Simulation summary

Task: estimate the transition-state theory on rev-vdW-DF2//r²SCAN+rVV10 result for the etch step (*Ge)(*GeH)2Ge• + CH2F2(g) → (*Ge)(*GeH)2GeF + CH2F(g) (the dangling bond taking F from CH2F2) on hydrogen-terminated germanium (110) with one Ge-H bond per top-layer atom (1.36 nm² surface cell) (remark: r2SCAN+rVV10 missed its lab check on barriers; semilocal DFT tends to lower or remove radicals' barriers).
Answer: log10 of the rate of crossing the barrier in s⁻¹ (from the gas at 1 Torr, per free site, 25 °C) -12.0, log10 of the rate of crossing the barrier in s⁻¹ (from the gas at 1 Torr, per free site, 250 °C) -5.5, log10 of the rate of crossing the barrier in s⁻¹ (from the gas at 1 Torr, per free site, 600 °C) -1.8, log10 of the rate constant of crossing the barrier in s⁻¹ (from the adsorbed state, 25 °C) -4.3 and log10 of the rate constant of crossing the barrier in s⁻¹ (from the adsorbed state, 250 °C) 3.0

Task: estimate the HSE06 on r²SCAN geometries result for an extra Ru atom in amorphous SrTiO3 (Fermi level at mid-gap) (remark: not checked against measurements; a learned potential made the glass).
Answer: most stable charge state 2 e

Task: estimate the CCSD(T) with measured sublimation enthalpies and rev-vdW-DF2's formation energy of the solid result for the reaction TaCp(CO)4(g) + 2 SiH3N(CH3)2(g) → TaSi2(s) + 2 CH3NCH2(g) + 5/2 C2H4(g) + 4 CO(g) + 3/2 H2(g).
Answer: reaction enthalpy at 298 K 3.08 eV

Task: estimate the r²SCAN+rVV10 result for a substrate-free ZrO2 film 6 cation layers thick, cut parallel to the (001) plane of the monoclinic P21/c crystal (p(2×1), clean surfaces, 2 In on Zr sites plus 1 O vacancy per 54 Å², dopants one cation layer below the surface) (remark: not checked against measurements).
Answer: solution energy (taking up bixbyite In2O3 and giving off monoclinic ZrO2) 0.630 eV per In and change on doping in the vacuum-level step (face near the dopants minus far face) -1.12 eV

Q: What does r²SCAN give for Pb-doped AlN (P63mc, 2.78% of Al sites substituted, 1.3×10²¹ cm⁻³) (neutral dopants in a periodic supercell, undoped r2SCAN lattice parameters, without SOC) (remark: not checked against measurements)?
A: The calculated mean energy of the minority-spin impurity band in the gap (above the valence band edge) is 3.46 eV, the calculated bottom of the minority-spin impurity band in the gap (above the valence band edge) is 3.27 eV, the calculated top of the minority-spin impurity band in the gap (above the valence band edge) is 3.56 eV, the filling of the minority-spin impurity band in the gap is 0.0 %, the share on Pb of the minority-spin impurity band in the gap is 34 % and the share on Pb's neighbors of the minority-spin impurity band in the gap is 53 %.

Task: estimate the PBEsol on HSE06 geometries result for a Si vacancy (charge 0; 1.7 Å into the Si0.75Ge0.25 from the Si0.75Ge0.25/SiO2 interface at the channel's upper face; nearest its centre are O at 1.2 Å, Si at 2.1 Å and Ge at 2.2 Å) in a stack of HfO2 with an interfacial layer of SiO2 on Si0.75Ge0.25(001) strained to match silicon (remark: atoms' shifts narrowly missed their lab check; one small model of the interface; the alloy is an ordered stand-in; atoms move off their sites).
Answer: initial-state Si 2p binding-energy shift caused by the defect (mean over 2 atoms 3.9 Å from the defect's centre, the higher in value of 2 sorts there) -0.08 eV and initial-state Si 2p binding-energy shift caused by the defect (mean over 2 atoms 4.0 Å from the defect's centre) -0.08 eV

Q: What does r²SCAN give for Ge at the Σ3 symmetric tilt boundary with (111) boundary plane and [1-10] tilt axis in fcc Rh (solute concentration at the boundary of 1 atom/0.75 nm²) (remark: only its sign was checked against measurements; the host has moments that may be an artifact)?
A: The Rice-Wang change in the work of separation per solute atom (negative if embrittling) (solute at its most stable site on either fracture surface) is -0.86 eV and the change in the work of separation per area (solute at its most stable site on either fracture surface) is -0.18 J/m².

Q: What does RPBE give for a tantalum-vacancy complex (Ta_W–V_W) in tungsten (in the lowest-energy configuration along its migration path) (remark: the same calculation in PBEsol missed its lab check)?
A: The lowest principal value of the elastic dipole (positive if it expands the crystal) is -6.6 eV, the middle principal value of the elastic dipole (positive if it expands the crystal) is -6.6 eV and the highest principal value of the elastic dipole (positive if it expands the crystal) is -6.4 eV.